DFT results

hafnium nitride Hf₂N (Pnnm, no. 58) | DFT (LDA) | N(E) within ~0.2 eV of EF: 0.446 states/eV per atom
Cu2GeS3 (Imm2) | optB88-vdW | N(E) within ~0.2 eV of EF: 0.087 states/eV per atom
Ba-Ag-Cu compound Ba₂AgCu (R3m, no. 160), under biaxial strain of -1% in the (11-20) plane | r²SCAN+rVV10+SOC | N(E) within ~0.2 eV of EF: 0.687 states/eV per atom | mean magnitude of the group velocity on the Fermi surface: 3.627 10⁵ m/s | E_strained − E_unstrained: 0.777 meV/atom | average in-plane stress (tensile positive): -0.329 GPa
molybdenum iodide MoI₆ (R-3, no. 148), pressurized to 8 GPa | DFT (LDA) | N(E) within ~0.2 eV of EF: 0.565 states/eV per atom